Simulation summary

formula  space group  system  functional  remark  result
a free-standing (111) film of 6 cation layers cut from polar orthorhombic (Pca21) Hf0.5Zr0.5O2  -  polar axis c, Hf and Zr in alternate planes, with 1 × (OH⁻ added on the positive face and H⁺ added on the negative face), doped with 2 N for O and 1 O vacancy per 45 Å² cell, dopants in the outermost cation layer at the polarization's negative face  r2SCAN on r2SCAN+rVV10 geometries  the same calculation in r2SCAN+rVV10 missed its lab check; includes a lasting rearrangement of the host  energy change on dopant segregation from the middle of the slab (negative if energetically preferred) -0.767 eV per N
AlN(0001) surface with 75% of the surface Al sites terminated by OH and 25% by H2O  -  band of the O-H stretch of weakly hydrogen-bonded OH bonded to Al (the lower in wavenumber of 2 such; 6 modes per cell), 1.0 nm² surface cell  r2SCAN+rVV10  the slab has an unscreened polarization field; noisy force constants  Cartesian spring constant between the bonded atoms along the internuclear axis 47.4 eV/Å²
α-cristobalite SiO2(101) with 4.9 single silanols per nm²  -  etch step (*NH)SiF2(CH3) + HF(g) + NH3(g) → *NH2 + NH3(g) + SiF3(CH3)(g) (HF breaking the last Si-N back bond, with NH3 as the proton's relay), 1.63 nm² cell  HSE06-D3(BJ)//r2SCAN+rVV10  not checked against measurements  overall reaction energy (isolated reactants to isolated products) -0.37 eV; overall reaction energy at the best site identified (reactants and products both separated) -0.54 eV; reaction energy ΔE_r (free reactants to adsorbed products, desorption excluded) -1.19 eV
β-Si3N4(0001) with 6.0 OH and 6.0 NH per nm²  -  etch step (*N)2(*NH)Si(OH) + HF(g) + NH3(g) → (*N)(*NH)SiF(OH) + *NH + NH3(g) (HF breaking the Si-N back bond (to *N), with NH3 as the proton's relay), 1.50 nm² cell  HSE06-D3(BJ)//r2SCAN+rVV10 with a CCSD(T) cluster correction  r2SCAN+rVV10 missed its lab check on barriers; a higher saddle may lie on the way; the saddle covers only a later part of the step; the surface is metastable, as it has a lower form  transition state energy E_TS referenced to the free reactants 0.35 eV
amorphous In-Ga-Zn oxide (In:Ga:Zn = 2:1:1)  -  O atom (bonded to 2 In, 1 Ga and 1 Zn; 3.83 Å from the defect) at an O vacancy (charge 0; the missing O was bonded to 3 In and 1 Zn; nearest metals In at 1.8 Å, Zn at 2.1 Å, In at 2.3 Å, In at 2.3 Å and Ga at 3.3 Å)  DFT-r2SCAN  not checked against measurements; a learned potential made the glass; with the core hole its sign may differ  O 1s binding energy shift in the initial-state approximation, relative to the O mean in the pristine film -0.07 eV; initial-state O 1s core-level shift (CLS) from the same atom's binding energy in the pristine structure 0.10 eV
cubic Cu  Fm-3m  substitutional-interstitial V-N pair (V on the Cu site), 108-site supercell, pair separation 4.08 Å, 1 common host neighbor, N coordinated by 6 Cu  DFT-r2SCAN  -  local magnetic moment on V 2.02 μ_B; local magnetic moment on N 0.00 μ_B
a-SiO2/a-InGaZnO4 stack (model 2)  -  Si atom (bonded to 3 O at 1.63 to 1.64 Å and 1 N at 1.70 Å; bonded to the added N; 5.7 Å into the amorphous SiO2 from the other interface) at an O vacancy with added NH (charge 0; 6.3 Å into the amorphous SiO2 from the interface) in a stack  DFT-HSE06  one small model of the interface  ground-state intrinsic atomic orbital (IAO) charge on the silicon atom 1.78 e
bare W(110)  -  C atom (bonded to H, 2 C and Ru; one of 2 alike) of intact adsorbed tricarbonyl(1,3-cyclohexadiene)ruthenium, coverage 0.88 per nm²  r2SCAN ΔSCF on r2SCAN+rVV10 geometries  its lab check passed, but had no case like this; partly dissociated, with a bond stretched by over 18%  C 1s binding energy (referenced to the Fermi level, calibrated to one measured line) 284.17 eV